DFT results

## MnTi$_3$V$_2$P$_6$O$_{24}$ (space group R3)
r2SCAN+U results
density: 3.26 g/cc
energy relative to the most stable decomposition products: 28 meV per atom

## ZnTe
r2SCAN meta-GGA results
density: 5.61 g/cc
energy relative to the most stable decomposition products: -402 meV per atom
cohesive energy of the solid: 2.44 eV per atom
observed: density = 5.636 g/cm³ (cubic, single crystal, 298 K), cohesive energy = 2.4 eV per atom

## Cu$_2$Mg$_2$Ca (space group C2/m)
r2SCAN meta-GGA results
density: 3.37 g/cc
energy relative to the most stable decomposition products: 50 meV per atom
cohesive energy of the solid: 2.74 eV per atom
DOS at the Fermi level: 0.43 per eV per atom

## CrMn$_5$O$_8$ (space group C2/m)
r2SCAN+U results
density: 4.85 g/cc
energy relative to the most stable decomposition products: 12 meV per atom

## AlFe$_2$AgTe$_4$ (space group I-42m)
r2SCAN+rVV10 results
density: 5.43 g/cc
energy relative to the most stable decomposition products: 95 meV per atom
cohesive energy of the solid: 3.50 eV per atom

## SnBa$_4$S$_5$ (space group I4)
r2SCAN+rVV10 results
density: 4.39 g/cc
energy relative to the most stable decomposition products: 41 meV per atom
cohesive energy of the solid: 4.82 eV per atom

## Hf$_2$CS MAX phase
r2SCAN meta-GGA results
density: 11.21 g/cc
energy relative to the most stable decomposition products: -45 meV per atom
cohesive energy of the solid: 7.31 eV per atom
DOS at the Fermi level: 0.14 per eV per atom

## rock-salt BaSe
r2SCAN+rVV10 results
density: 4.98 g/cc
cohesive energy of the solid: 4.86 eV per atom
observed: density = 5.02 g/cm³ (cubic, 298 K), cohesive energy = 800 kJ/mol (heats of formation)

## V$_4$KO$_8$ (space group I4/m)
r2SCAN meta-GGA results
density: 4.28 g/cc
energy relative to the most stable decomposition products: 12 meV per atom
cohesive energy of the solid: 5.87 eV per atom
DOS at the Fermi level: 0.36 per eV per atom

## V$_3$Ca$_5$O$_{12}$ (space group Pnma)
r2SCAN+U results
density: 3.22 g/cc
energy relative to the most stable decomposition products: -4 meV per atom
DOS at the Fermi level: 0.44 per eV per atom

## CoBaO$_2$ (space group P3$_1$21)
r2SCAN meta-GGA results
density: 5.73 g/cc
energy relative to the most stable decomposition products: 13 meV per atom
cohesive energy of the solid: 5.12 eV per atom

## VFeCoSi (space group F-43m)
r2SCAN meta-GGA results
density: 7.27 g/cc
energy relative to the most stable decomposition products: 33 meV per atom
cohesive energy of the solid: 5.10 eV per atom
DOS at the Fermi level: 0.29 per eV per atom

## SnHgRb$_2$S$_4$ (space group C2)
r2SCAN+rVV10 results
density: 4.43 g/cc
energy relative to the most stable decomposition products: 2 meV per atom
cohesive energy of the solid: 3.15 eV per atom

## Hf$_2$Y$_2$N$_3$ (space group C2/m)
r2SCAN meta-GGA results
density: 9.03 g/cc
energy relative to the most stable decomposition products: 45 meV per atom
cohesive energy of the solid: 6.72 eV per atom
DOS at the Fermi level: 0.29 per eV per atom

## GaSbO$_4$ (space group I4$_1$md)
r2SCAN meta-GGA results
density: 6.54 g/cc
energy relative to the most stable decomposition products: -103 meV per atom
cohesive energy of the solid: 4.55 eV per atom
observed: GaSbO4 (tetragonal, P42/mnm): density = 6.57 g/cm³ (powder, from lattice parameters, X-ray density)

## Be$_2$BaP$_2$ (space group I4/mmm)
LAK results
density: 3.91 g/cc
energy relative to the most stable decomposition products: -145 meV per atom